Within r2SCAN meta-GGA, Au interstitial in a-Ru50Ti50 (seeded in the largest open-volume sites and relaxed, site-averaged) (remark: a learned potential made the glass) is found to have an atoms-in-molecules (AIM) charge on Au at the saddle of the easiest diffusion jump of -1.24 e, a V_B(Au) at the TS of the lowest-E_a hop of 22.7 Å3, an atomic magnetic moment of Au at the saddle of the minimum-barrier hop of 0 μB and an Au nearest-neighbor distance in the transition state of the easiest hop of 2.50 angstrom.